SrHf(BO$_3$)$_2$ (P$\bar{3}$1c) by r2SCAN -> V/N 12.2 A^3/atom
Sc$_2$CrNbN$_4$ (P6$_3$/mmc) by r2SCAN -> largest atom-resolved magnetic moment 2.35 μ_B, net magnetization 0.00 T, modulus of the electron spin polarization P(E$_F$) 0.0 %, energy gain of the FM state over the most stable alternative spin configuration -87 meV per magnetic atom
Zn$_4$MnN$_4$F (I$\bar{4}$) by r2SCAN+rVV10 -> energy gain of the FM state over the most stable alternative spin configuration 2 meV per magnetic atom
WCoB$_2$ (Pnma) by r2SCAN -> formation enthalpy -0.29 eV/atom
LiYbInPb (Pmmm), non-spin-polarized by r2SCAN -> V/N 24.7 A^3/atom
antiperovskite Y$_3$TlC (Pm$\bar{3}$m) by r2SCAN -> density ρ 6.78 g/cc, formation energy with respect to competing phases -163 meV/atom, cohesive energy E$_c$ 5.05 eV/atom, DOS(E$_F$) 0.06 per eV per atom
Pt2TaAl (P63/mmc) by PBE -> formation enthalpy -0.77 eV/atom
Mg$_5$CoO$_6$ (C2/m) by PBE+U -> formation enthalpy -2.65 eV/atom
RuV3O8 (C2/m) by r2SCAN+U -> V/N 10.0 A^3/atom
magnesium nitride chloride (R$\bar{3}$m) by PBE -> calculated band gap 2.25 eV
ScGa3N4 (Pm-3m) by HSE06 -> calculated direct band gap 1.32 eV
Na$_2$Ag$_2$F$_9$ (Cm) by r2SCAN (remark: the magnetic order is undecided) -> largest atom-resolved magnetic moment 0.50 μ_B, net magnetization 0.07 T, energy gain of the FM state over the most stable alternative spin configuration 0.0 meV per magnetic atom